Calculated properties

Within DFT (LDA), orthorhombic ordered Hf3.5Ti0.5CN (space group Pmm2, no. 25) is found to have a calculated bandgap energy of 0.0 eV.

rhombohedral Rh2Pt3Cu2 (space group R3m, no. 160) (pressure: 16 GPa) was studied in DFT-PBEsol, where its N(E) within ~0.2 eV of EF equals 1.163 states/eV per atom.